Simulation summary

A neutral Vac(Pt) center (next to 3 La and 6 Sn) in trigonal LaPtSn (P31m, no. 157) (27-atom cell, from the pure elements) was studied in LAK (remark: doubtful: it includes the strain energy of another functional's geometry), where its E_f equals 2.37 eV.

A neutral Vac(Co) center (16-fold site) in cubic NbCo5 (F-43m, no. 216) (24-atom cell, Nb-rich) was studied in DFT (PBEsol), where its E_f equals 2.04 eV.

Within DFT-LDA, a neutral Vac(Te) center in wurtzite cadmium(II) telluride (P6_3mc, no. 186) (36-atom cell, Te-rich) (remark: doubtful: it includes the strain energy of another functional's geometry) is found to have an E_f of 2.94 eV.

Within HSE06 hybrid DFT, a neutral Sc(Zn) center in trigonal ScPtZn (P31m, no. 157) (27-atom cell, from the pure elements) (remark: doubtful: it includes the strain energy of another functional's geometry) is found to have an E_f of -0.31 eV.